DFT results

rev-vdW-DF2 predicts that C54 TiGe2 has an electronic DOS in a window of about ±0.2 eV centered on the Fermi energy of 0.371 states/eV per atom.
HSE06@PBE gives the (11-20) surface plane of wurtzite InP (P6_3mc) (4.1-Å-thick slab) an ionization potential (IP) of 6.02 eV. Experimentally, InP (phase not stated) has an ionisation energy of 5.69 eV (photothreshold).
DFT (PBEsol) predicts that neutral Hf_i in ZrHf3O8 (I-42m) (24-atom supercell, referenced to the pure elements) (remark: doubtful) has an energy of formation of 3.08 eV.
optB86b-vdW gives the (11-20) surface plane of Ca2N (R-3m) (8.9-Å-thick slab) (remark: doubtful: it includes the strain energy of another functional's geometry) a specific surface energy of 0.97 J m⁻².